Cu₂PbTe₃ (No. 44) (at 2 GPa) was studied in PET-OMat-S (machine-learned potential), where its volume equals 29.1 Å³/atom.